DFT results

Crystal, System, Functional, Remark, ΔrH(298 K) [eV]
reaction Rh(EtCp)(chd)(g) + 9/4 CH3OH(g) → Rh(s) + 13/2 C2H4(g) + 9/4 CO(g), "chd: 1,3-cyclohexadiene", CCSD(T) with measured sublimation enthalpies, -, 3.73
the reaction Ru(acac)2(CO)2(g) + 2 O3(g) → Ru(s) + 12 CO(g) + 7 H2(g), acac: acetylacetonate, CCSD(T) with measured sublimation enthalpies, -, -5.80
reaction Mo((CH3)3CN)2(N(CH3)2)2(g) + 7/2 CH3OH(g) → Mo(s) + 4 HN(CH3)2(g) + 7/2 CO(g) + 4 CH4(g), -, ωB97M-V with measured sublimation enthalpies, this method missed its lab check, -0.38